Calculated properties

At the DFT-LDA level, Hf2TaTe6 [C2/m] (remark: doubtful: it includes the strain energy of another functional's geometry) shows a formation enthalpy of -0.59 eV atom⁻¹.